Task: estimate the DFT-r2SCAN result for a Ga atom (bonded to 4 O; 2.93 Å from the defect) at interstitial H (charge +1; as a hydroxyl; nearest metals Zn at 2.4 Å, Zn at 2.5 Å, Zn at 2.5 Å, In at 2.7 Å and Ga at 2.9 Å) in amorphous InGaZnO$_4$ (remark: such values missed their lab check; a learned potential made the glass).
Answer: ⁷¹Ga C_Q 21.1 MHz and η (EFG) 0.82

Task: estimate the r2SCAN+rVV10 result for HfCl4 adsorbed on GaN(0001), with OH on three in four of the top Ga atoms and H2O on the rest (coverage 0.95 per nm², intact) (remark: the slab has an unscreened polarization field; the surface is metastable, as it has a lower form; a bond of the surface opens).
Answer: E$_{def}$,surf 2.25 eV, adsorbate deformation energy 3.72 eV, interaction term of the adsorption energy, with adsorbate and surface in their deformed geometries -8.22 eV, dispersion component of the adsorption energy from the nonlocal correlation functional -0.57 eV, zero-point energy change upon adsorption (ΔZPE) 0.03 eV and harmonic wavenumber of the highest-frequency adsorbate mode 315 1/cm

Task: estimate the RPBE//r2SCAN+rVV10 result for the removal of one surface atom as HfCl4(g) on amorphous HfO$_2$ after Cl-for-OH substitution at 3.3 nm⁻², from an initial OH coverage of 6.7 nm⁻² (simulation cell with a 1.20 nm² cross-section parallel to the surface) (remark: not checked against measurements; a rebuilt layer, which a real surface needn't reach; an upper bound; one patch of a glass that a learned potential made).
Answer: removal energy of the most easily removed site found, with surface species providing any ligands 4.83 eV

Task: estimate the r2SCAN+rVV10//rev-vdW-DF2 result for atomic O adsorbed on Rh(211) precovered with 16.9 O per nm² (1.07 nm² cell) (remark: the same calculation in rev-vdW-DF2 missed its lab check on clean surfaces; the surface itself rearranges; an adsorbed state may be short-lived; the layer has a lower arrangement that the search missed; may include a further rebuilding of the surface; the layer is metastable; the slab's lower magnetic state isn't used).
Answer: energy of formation from H$_2$O(g) and H$_2$(g) 1.31 eV and change in adsorbate binding energy from the clean surface (positive = weakened, negative = strengthened) 1.20 eV

Task: estimate the r2SCAN+rVV10 result for a restructured amorphous Al$_2$O$_3$ surface bearing OH groups following uptake of 1.8 HCl per nm² (simulation cell with a 1.11 nm² cross-section parallel to the surface) (remark: a rebuilt layer, which a real surface needn't reach; from a provisional projection; one patch of a glass that a learned potential made).
Answer: initial-state average ICOHP of the back bonds to Al left unbroken, for surface O that gains 1 added H neighbors -4.99 eV and mean ICOHP per intact O–Al back bond in the modified surface, surface O carrying 1 added H -5.17 eV

Q: What does ωB97M-V/SMD//B3LYP-D4 with no outer waters give for the [In(C$_2$H$_3$N)(H$_2$O)$_5$]3+ cation in aqueous media (octahedral, singlet, ligand bound by 1 N; ligand, in any protonation state: acetonitrile)?
A: The Wiberg bond index (WBI) for In–N(ligand) is 0.41, the In–O$_w$ Wiberg bond index (min) is 0.32 and the max. WBI(In–OH2) is 0.33.

Task: estimate the DFT-HSE06 result for interstitial H in hexagonal La2O3 (P-3m1) (in the lowest form on its migration path) (remark: not checked against measurements).
Answer: lowest diagonal component of the elastic dipole tensor in its principal axes, for charge state -1 and a Fermi level at the valence band edge (positive if it swells the crystal) 0.9 eV, elastic dipole P$_{mid}$ (intermediate eigenvalue, positive for outward expansion of the crystal), charge -1, E$_F$ = VBM 5.1 eV and largest principal elastic dipole component, q = -1, Fermi level referenced to and set at the VBM (positive sign for lattice dilation) 5.1 eV

Task: estimate the ωB97M-V without VV10//ωB97X-D3(BJ) result for gaseous GaMe(Me-amd) (name: (N,N'-dimethylacetamidinato)(methyl)gallium).
Answer: dipole moment 3.13 D

Task: estimate the DFT-PBEsol result for chemical (antisite) disorder in MoSi$_2$ (I4/mmm) (LRO parameter 0.50, ordered = 1, random = 0) (remark: the lattice partly rebuilt itself on relaxing; a cell changed shape, which a film might not allow).
Answer: crystal density 5.95 g/cc and ΔV/V$_0$ vs. the defect-free crystal with equal site count (uncertainty ≥ 0.5 percentage points) 6.7 %

Task: estimate the transition-state theory on rev-vdW-DF2//r2SCAN+rVV10 result for the reaction HfCl4 → HfCl3* + Cl* at a full inhibitor layer of diethyl sulfide (bound by Et2S → C4H9S* + ½ H2; 2.7 per nm²) on bare (111) face of copper (surface cell area 1.48 nm², p = 10 Pa) (remark: not checked against measurements; a higher saddle may lie on the way; the inhibitors move aside, over an unknown barrier; with estimated vibrations).
Answer: Arrhenius activation energy at 250 °C, relative to the adsorbed state 0.37 eV, log10 k$_{fwd}$ (k$_{fwd}$ in s⁻¹, adsorbed reactant) at 250 °C 9.5, decadic logarithm of the reverse reaction rate constant, k in s⁻¹, at 250 °C 11.4 and log10 of the forward rate per site in s⁻¹ at 250 °C, ignoring the reverse reaction 2.9

Task: estimate the a collision-limit estimate on r2SCAN-D4//PBE0-D3(BJ) result for the gas-phase reaction InBr3(OMe2) → InBr3 + Me2O (remark: not checked against measurements).
Answer: log10 of the upper-bound first-order rate constant (s⁻¹) in the high-pressure limit at 200 °C 8.0, log10 of the upper-bound first-order rate constant (s⁻¹) in the high-pressure limit at 300 °C 9.7 and log10 of the upper-bound first-order rate constant (s⁻¹) in the high-pressure limit at 400 °C 10.9

Q: What does DFT-r2SCAN give for Ca-substituted polar orthorhombic HfO$_2$ with Ca on 6.25% of cation sites and 3.12% of the O sites vacant to compensate it ((001) film, 0% biaxial strain, Hf$_{30}$Ca$_2$O$_{62}$ SQS cell, single domain, axis 1 = long axis, axis 3 ∥ P (fluorite reference)) (remark: not checked against measurements)?
A: The effective d$_{33}$ of a film clamped by its substrate, along the film normal is -2.74 pm/V.